Calculated properties

Compound	Case	Functional	Remark	Result
low-density amorphous InGaZnO$_{4}$ (4.75 g/cm³)	O atom (bonded to 1 In, 1 Ga and 1 Zn; to 1 In, 1 Ga and 2 Zn without the defect; 2.70 Å from the defect) at interstitial H (charge +1; as a hydroxyl; nearest metals Ga at 2.4 Å, Zn at 2.6 Å, In at 2.7 Å, Ga at 3.2 Å and Zn at 3.3 Å)	HSE06 on r2SCAN geometries	such values missed their lab check; a learned potential made the glass; includes a lasting rearrangement of the glass	¹⁷O quadrupolar coupling constant C_Q 4.93 MHz
non-crystalline In–Ga–Zn oxide with [In]:[Ga]:[Zn] = 2:3:1	O atom (bonded to 1 In, 1 Ga and 1 Zn; 3.39 Å from the defect) at an O vacancy with one H 3.0 Å away (charge -1; as H on metal; the missing O was bonded to 2 Ga and 1 Zn; the metals nearest to the vacant site are Zn at 1.8 Å, In at 2.0 Å, In at 2.5 Å, Ga at 3.3 Å and Ga at 3.5 Å)	LAK on r2SCAN geometries	such values missed their lab check; a learned potential made the glass; metals trap two of the electrons, and in HSE06 such forms are almost never as stable as charge +1; includes a lasting rearrangement of the glass	¹⁷O quadrupolar coupling constant C_Q 4.64 MHz
a-Ga-Zn-O (cation ratio Ga:Zn = 2:1)	O atom (of a hydroxyl; neighbours Ga at 1.87 Å (which has 5 O), Ga at 1.98 Å (5 O); H at 0.980 Å; 0.98 Å from the defect) at interstitial H (charge +1; as a hydroxyl; nearest metals Ga at 2.4 Å, Zn at 2.5 Å, Ga at 2.6 Å, Ga at 3.0 Å and Ga at 3.1 Å)	r2SCAN	such values missed their lab check; a learned potential made the glass	¹⁷O quadrupolar coupling constant C_Q 7.24 MHz; electric-field-gradient (EFG) asymmetry η 0.53
amorphous In-Zn oxide (In:Zn = 5:1)	O atom (neighbours In at 2.11 Å (which has 5 O), In at 2.16 Å (5 O), In at 2.18 Å (6 O), In at 2.49 Å (6 O); 3.35 Å from the defect) at an O vacancy with one H 2.8 Å away (charge -1; as H on metal; the missing O was bonded to 2 In and 1 Zn; the metals nearest to the vacant site are In at 1.8 Å, Zn at 1.9 Å, In at 2.5 Å, Zn at 2.7 Å and In at 3.6 Å)	HSE06 on r2SCAN geometries	such values missed their lab check; a learned potential made the glass; it may ionize in a larger cell; metals trap two of the electrons, and in HSE06 such forms are almost never as stable as charge +1	¹⁷O quadrupolar coupling constant C_Q -2.18 MHz; electric-field-gradient (EFG) asymmetry η 0.71
amorphous Ga-Zn oxide (Ga:Zn = 1:1)	O atom (bonded to 1 Ga and 2 Zn; 3.56 Å from the defect) at interstitial H (charge -1; as a hydroxyl; nearest metals Ga at 2.3 Å, Zn at 2.4 Å, Zn at 2.6 Å, Zn at 2.7 Å and Zn at 2.9 Å)	LAK on r2SCAN geometries	such values missed their lab check; a learned potential made the glass; metals trap two of the electrons	¹⁷O quadrupolar coupling constant C_Q 3.10 MHz
a-In-Zn-O (cation ratio In:Zn = 1:3)	O atom (bonded to 2 In and 2 Zn; 3.15 Å from the defect) at an O vacancy (charge 0; the missing O was bonded to 3 In and 1 Zn; nearest metals In at 1.8 Å, In at 2.0 Å, Zn at 2.5 Å, In at 2.7 Å and In at 3.5 Å)	HSE06 on r2SCAN geometries	such values missed their lab check; a learned potential made the glass; it may ionize in a larger cell	¹⁷O quadrupolar coupling constant C_Q 2.68 MHz
non-crystalline In–Ga–Zn oxide with [In]:[Ga]:[Zn] = 1:2:1	O atom (bonded to 1 In, 1 Ga and 1 Zn at 1.81 to 2.25 Å), defect-free quenched configuration #7	r2SCAN	such values missed their lab check; a learned potential made the glass	¹⁷O quadrupolar coupling constant C_Q 5.78 MHz; electric-field-gradient (EFG) asymmetry η 0.24
non-crystalline In–Ga–Zn oxide with [In]:[Ga]:[Zn] = 5:1:6	O atom (bonded to 1 In and 3 Zn; 2.96 Å from the defect) at an O vacancy (charge 0; the missing O was bonded to 2 In and 2 Zn; nearest metals In at 1.6 Å, In at 1.9 Å, Zn at 2.3 Å, Zn at 2.7 Å and Zn at 2.9 Å)	HSE06 on r2SCAN geometries	such values missed their lab check; a learned potential made the glass	¹⁷O quadrupolar coupling constant C_Q -1.77 MHz
non-crystalline In–Ga–Zn oxide with [In]:[Ga]:[Zn] = 1:1:2	O atom (bonded to 2 In and 1 Zn; 3.20 Å from the defect) at an O vacancy with one H 2.4 Å away (charge -1; as H on metal; the missing O was bonded to 1 In, 1 Ga and 2 Zn; the metals nearest to the vacant site are Zn at 1.5 Å, Zn at 1.6 Å, In at 2.0 Å, Ga at 3.0 Å and Ga at 3.6 Å)	r2SCAN	such values missed their lab check; a learned potential made the glass; it may ionize in a larger cell; metals trap two of the electrons, and in HSE06 such forms are almost never as stable as charge +1; includes a lasting rearrangement of the glass	¹⁷O quadrupolar coupling constant C_Q 6.52 MHz; electric-field-gradient (EFG) asymmetry η 0.30
non-crystalline In–Ga–Zn oxide with [In]:[Ga]:[Zn] = 4:1:1	O atom (bonded to 3 In; 1.89 Å from the defect) at interstitial H (charge +1; as a hydroxyl; nearest metals In at 2.5 Å, Zn at 2.5 Å, In at 2.6 Å, In at 2.8 Å and In at 3.0 Å)	HSE06 on r2SCAN geometries	such values missed their lab check; a learned potential made the glass	¹⁷O quadrupolar coupling constant C_Q 3.44 MHz
In$_{2}$O$_{3}$ (amorphous)	O atom (bonded to 4 In; 3.23 Å from the defect) at interstitial H (charge +1; as a hydroxyl; nearest metals In at 2.5 Å, In at 2.6 Å, In at 2.7 Å, In at 2.8 Å and In at 3.0 Å)	LAK on r2SCAN geometries	such values missed their lab check; a learned potential made the glass	¹⁷O quadrupolar coupling constant C_Q -2.96 MHz
non-crystalline In–Ga–Zn oxide with [In]:[Ga]:[Zn] = 3:2:1	O atom (bonded to 2 In and 1 Ga; 3.20 Å from the defect) at an O vacancy (charge +2; the missing O was bonded to 4 In; nearest metals In at 2.4 Å, In at 2.4 Å, In at 2.6 Å, In at 2.7 Å and Ga at 3.3 Å)	r2SCAN	such values missed their lab check; a learned potential made the glass; includes a lasting rearrangement of the glass	¹⁷O quadrupolar coupling constant C_Q 5.82 MHz; electric-field-gradient (EFG) asymmetry η 0.62
amorphous In-Zn oxide (In:Zn = 1:2)	O atom (bonded to 2 In and 2 Zn; 3.47 Å from the defect) at an O vacancy holding one H (charge +1; as H on metal; the missing O was bonded to 1 In and 3 Zn; nearest metals Zn at 1.9 Å, Zn at 1.9 Å, In at 2.4 Å, Zn at 2.8 Å and In at 3.0 Å)	LAK on r2SCAN geometries	such values missed their lab check; a learned potential made the glass; includes a lasting rearrangement of the glass	¹⁷O quadrupolar coupling constant C_Q 2.02 MHz
non-crystalline In–Ga–Zn oxide with [In]:[Ga]:[Zn] = 3:1:1	O atom (bonded to 2 In and 2 Zn; 2.81 Å from the defect) at interstitial H (charge +1; as a hydroxyl; nearest metals Ga at 2.4 Å, Zn at 2.4 Å, Zn at 2.7 Å, In at 3.0 Å and In at 3.2 Å)	r2SCAN	such values missed their lab check; a learned potential made the glass	¹⁷O quadrupolar coupling constant C_Q 1.93 MHz; electric-field-gradient (EFG) asymmetry η 0.72
a-In-Ga-O (cation ratio In:Ga = 1:5)	O atom (bonded to 3 Ga at 1.88 to 1.96 Å), defect-free quenched configuration #8	HSE06 on r2SCAN geometries	such values missed their lab check; a learned potential made the glass	¹⁷O quadrupolar coupling constant C_Q 4.98 MHz
a-In-Zn-O (cation ratio In:Zn = 2:1)	O atom (bonded to 3 In and 1 Zn; 2.94 Å from the defect) at an O vacancy (charge 0; the missing O was bonded to 3 In and 1 Zn; nearest metals In at 2.0 Å, In at 2.1 Å, In at 2.5 Å, Zn at 2.8 Å and In at 3.0 Å)	LAK on r2SCAN geometries	such values missed their lab check; a learned potential made the glass; it may ionize in a larger cell	¹⁷O quadrupolar coupling constant C_Q 2.22 MHz